Computed values

When Ar hopping between interstitial positions in Ti (P6₃/mmc, hexagonal) (direction of maximum diffusivity, which lies in the (001) plane) is calculated with r²SCAN + harmonic transition-state theory (remark: not checked against measurements; most of the impurity would be trapped at vacancies, so a measured diffusivity would be lower), the log10 of the diffusivity in m²/s (100 °C) is -18.2, the log10 of the diffusivity in m²/s (400 °C) is -12.6, the log10 of the diffusivity in m²/s (800 °C) is -10.0, the activation energy of diffusion (Arrhenius slope at 400 °C) is 0.94 eV and the log10 of the diffusion prefactor D0 in m²/s (400 °C) is -5.6.

When a surface O atom (bonded to H and Zn, and to Hf of the adsorbate; donating an H bond to O; 0.5 Å above the adsorbate-free surface's top heavy atom; one of 2 alike) beside intact adsorbed Hf(NMe2)4 on hydroxylated (0001) slab of wurtzite ZnO (bridging OH: 5.6 nm⁻²) (adsorbate coverage of 0.92 per nm²) is calculated with r²SCAN ΔSCF on r²SCAN+rVV10 geometries (remark: its lab check passed, but had no case like this; the slab has an unscreened polarization field; the slab's own field lowers the top's lines by roughly 0.2 eV against the substrate's; a bond of the surface opens), the core-level O 1s binding energy (from the vacuum level of the adsorbate-free surface, calibrated to one measured line) is 533.98 eV, the core-level O 1s binding-energy shift (relative to the substrate's own line) is 0.71 eV and the initial-state part of the O 1s shift (relative to the substrate's own line) is -0.19 eV.

When a C dangling bond (backed by three C, a C on a Si site of the top layer) with added SH near the interface of SiO2 on the polar faces of 4H-SiC (model 4) (1.1 Å deep in 4H-SiC, interface 1, Si-face (0001) 4H-SiC/SiO₂) is calculated with HISS (remark: one site in one model; a metastable level in HSE06; a lower structure may be missing; its depth differs with its charge; the same calculation in HSE06 missed its lab check), the transition level above valence band of 4H-SiC (+1/0) is 0.09 eV.

We ran HSE06 on r²SCAN+rVV10 geometries on Y,Cl-codoped polar orthorhombic ZrO₂ (Pca2₁) with Y on 3.12% of cation sites and Cl on 1.56% of anion sites (zero pressure, single Zr₃₁YO₆₃Cl SQS realization, lowest switching path found with all atoms free to move independently, 32 f.u.) and found that its calculated band gap (at the transition state) is 5.52 eV.

We ran r²SCAN+rVV10 on rev-vdW-DF2 geometries on an ordered monolayer of the phosphonic acid C18H39O3P (R-PO(OH)2 → RPO3H* + H*, R = octadecyl, H* on a surface anion) on clean (101̄0) facet of AlN (surface density 4.32 molecules per nm², 2 in each cell) (remark: not checked against measurements; protons moved, so the layer isn't quite the equation's product; the molecules pull a cation off the surface, and may etch it) and found that its reaction energy per molecule (from the uncoated surface and the gas, negative if favourable) is -7.51 eV.

We ran r²SCAN+rVV10 on cubic zinc-blende GaN with 25% of the cations substituted by Cr (cell and ions relaxed to zero stress, single Ga₃₆Cr₁₂N₄₈ SQS cell) and found that its volume per cation site is 22.68 Å³ and its net spin moment of the cell (from a start with parallel spins) is 36 μB.

We ran DD-r²SCAN on the B–vacancy pair in Ge-I (M_tot = 1 μ_B at q = -2, M_tot = 0 μ_B at q = -3) (remark: the pair isn't bound at some charges; less sure for a partly filled level; depends on the cell's size; such values missed their lab check) and found that its relaxation energy (charge -2, from the geometry of charge -3) is 0.05 eV, its Huang Rhys factor (charge -2, from the geometry of charge -3) is 3.8, its effective phonon energy (charge -2, along the -2/-3 configuration coordinate) is 13 meV, its relaxation energy (charge -3, from the geometry of charge -2) is 0.06 eV, its Huang Rhys factor (charge -3, from the geometry of charge -2) is 4.1 and its effective phonon energy (charge -3, along the -2/-3 configuration coordinate) is 14 meV.

We ran LC-ωPBE-D3(BJ)/SMD//B3LYP-D4 on the oxidation of the Si-Si bond in the SiGe cluster model Si(OH)₃-Si(GeH₃)₃ by aqueous H₂O₂ (3 extra explicit H2O, [etchant] = 1 M, multistep oxidation pathway) (remark: this method missed its lab check) and found that its Gibbs energy of the reactant complex relative to the separated reactants (25 °C) is 22.1 kJ/mol, its Gibbs energy of the intermediate relative to the separated reactants (adduct, 25 °C) is 79.8 kJ/mol, its Gibbs energy of the second transition state relative to the separated reactants (Si-O forms, Si-Si breaks, O-O breaks and 2 H transfers, 25 °C) is 118.7 kJ/mol and its Gibbs energy of the product complex relative to the separated reactants (25 °C) is -494.2 kJ/mol.

When Al substituting for Si at the (103)[010] symmetric tilt grain boundary in C11b MoSi2 (one solute atom per 0.99 nm²) is calculated with RPBE (remark: not checked against measurements), the Rice-Wang change in the work of separation per solute atom (negative if embrittling) (solute at its most stable site on either fracture surface) is 0.40 eV.

We ran RPBE on rescaled rev-vdW-DF2 geometries on subsurface F interstitial at the Sc-terminated ScSi(010) surface (axis convention c < a < b, Γ_F = 1.7 nm⁻², preferred site 0–2.15 Å deep) (remark: the same calculation in rev-vdW-DF2 missed its lab check on pure metals; run without spin, though it may be magnetic; metastable, as a structure with a displaced host atom lies lower) and found that its absorption energy (F taken from gaseous HF minus ½ H2, negative if exothermic) is 1.53 eV and its energy relative to F on the surface is 3.59 eV.

We ran LAK on r²SCAN geometries on an O atom (bonded to 3 In and 1 Ga; 3.00 Å from the defect) at an O vacancy holding one H (charge -1; as H on metal; the missing O was bonded to 1 In, 2 Ga and 1 Zn; nearest metals Ga at 1.6 Å, Ga at 1.6 Å, Zn at 2.1 Å, In at 2.1 Å and In at 3.7 Å) in amorphous In-Ga-Zn-O (In:Ga:Zn = 2:1:1) (remark: such values missed their lab check; a learned potential made the glass; it may ionize in a larger cell; metals trap two of the electrons, and in HSE06 such forms are almost never as stable as charge +1) and found that its quadrupole coupling C_Q of ¹⁷O is -1.40 MHz.

When the conversion of adsorbed CH₂CCH(CH₂)O and adsorbed oxygen into adsorbed CH₂CH(O)CCH and adsorbed OH on Rh(100) is calculated with harmonic transition-state theory on optB88-vdW//rev-vdW-DF2 (remark: the same calculation in rev-vdW-DF2 missed its lab check on barriers; a lower path, on which other bonds change too, may exist), the log10 of the forward rate constant in s⁻¹ (200 °C, per site at unit coverages) is 1.8, the log10 of the forward rate constant in s⁻¹ (300 °C, per site at unit coverages) is 3.7, the log10 of the forward rate constant in s⁻¹ (400 °C, per site at unit coverages) is 5.0 and the log10 of the backward rate constant in s⁻¹ (300 °C, per site at unit coverages) is 0.4.

We ran PBEsol on r²SCAN geometries on Re on W's site in amorphous Ru46W28N26 (mean over sites) (remark: not checked against measurements; a learned potential made the glass; only 2 sites gave a value; sites were chosen for an easy hop of the host's atom) and found that its binding energy to a neighbouring W vacancy (positive if they attract) is 0.21 eV, its barrier to hop into a neighbouring W vacancy is 1.43 eV and its activation energy of the vacancy hop relative to W's own (barrier difference less binding) is -0.07 eV.

We ran DFT-r2SCAN on an O atom (bonded to 4 In; 3.51 Å from the defect) at an O vacancy holding two H (charge +2; as one H on metal and a hydroxyl; the missing O was bonded to 4 In; nearest metals In at 1.9 Å, In at 2.4 Å, In at 2.5 Å, In at 2.9 Å and Zn at 3.5 Å) in amorphous In-Zn oxide (In:Zn = 2:1) (remark: not checked against measurements; a learned potential made the glass; without the cell's charged background, about 0.2 eV higher per unit of positive charge; with the core hole its sign may differ) and found that its initial-state O 1s binding-energy shift (relative to its element's mean in the defect-free film) is 0.47 eV and its initial-state O 1s binding-energy shift (relative to the same atom without the defect) is 0.16 eV.

We ran DFT-HSE06 on Ca on Ga's site next to interstitial H in β-Ga2O3 (C2/m) (on the Ga site with 6 O neighbours at a mean 2.00 Å, net spin 1 μB at charge +1 and 0 μB at charge 0) and found that its transition level above valence band (+1/0) is 0.49 eV and its transition level below conduction band (+1/0) is 3.72 eV.

We ran rev-vdW-DF2 on the elementary step SiH₃CH₃* → CH₃* + SiH₃* on NiSi(111) (Ni/Si termination) precovered with 2.6 PF₃ per nm² (periodic surface cell of 1.16 square nanometres) (remark: not checked against measurements) and found that its reaction energy (each species adsorbed separately) is -1.29 eV.